Calculated properties

NaZn4Sb3 (P63/mmc); r2SCAN+rVV10; transmittance of daylight through a film 200 nm thick 1 %; plasmonic quality −ε1/ε2 at 555 nm 0.00; reflectance at 555 nm 44 %; contrast of the reflectance between polarisations at 555 nm 3 points